Calculated properties

Q: What does transition-state theory on rev-vdW-DF2//r2SCAN+rVV10 give for the reaction Hf(NMe2)4 → Hf(NMe2)3* + NMe2* (Hf(NMe2)4 = tetrakis(dimethylamido)hafnium) at a full inhibitor layer of 3-hexyne (bound by hexyne → C6H9* + ½ H2; 3.2 per nm²) on bare (0001) face of ruthenium (cell footprint 1.57 nm², gas pressure set to 10 Pa) (remark: not checked against measurements; from a constrained structure, not a true saddle; with estimated vibrations)?
A: The log10(k/s⁻¹) from the adsorbed state at 250 °C is -25.0.

Task: estimate the RPBE//rev-vdW-DF2 result for the elementary step HCl(ads) + O(ads) → OH(ads) + Cl(ads) on Mo(110) (remark: no saddle, as the path falls straight to the products; the top lies below the separated reactants or products).
Answer: E_max(proposed path) − ΣE(separately adsorbed reactants) -0.02 eV

Task: estimate the HSE06-D3(BJ) on r2SCAN+rVV10 geometries result for the WSSe/WSe2 heterobilayer with AbA BcB stacking (top layer S-W-Se from the bottom up) (anion positions in capital letters, lowest plane first, strained to remove the lattice mismatch) (remark: not checked against measurements).
Answer: electrostatic potential offset between vacuum plateaus (top minus bottom) 639.2 mV

Q: What does DD-PBE0 on HSE06 geometries give for Al incorporated on the Si sublattice paired with O in an interstitial position in beta-Si3N4 (charge 0, spin 1/2, about C1 symmetry, nucleus: Si with 4 N at 1.72 to 1.74 Å, 3.07 Å from the atom with the most spin) (remark: the isotropic part lacks core polarization)?
A: The isotropic ²⁹Si hyperfine parameter A_iso is 12.5 MHz and the silicon-29 dipolar hyperfine coupling constant (A∥ − A_iso)/2 is -0.32 MHz.